Computed values

1. glassy InGaZnO₄, O atom (bonded to 2 In, 1 Ga and 1 Zn; 3.01 Å from the defect) at an O vacancy (charge 0; the missing O was bonded to 3 In; nearest metals In at 1.7 Å, In at 1.8 Å, In at 2.1 Å, Zn at 3.1 Å and In at 3.2 Å): HSE06 on r2SCAN geometries (remark: such values missed their lab check; a learned potential made the glass) ¹⁷O NMR quadrupolar coupling parameter C_Q 2.76 MHz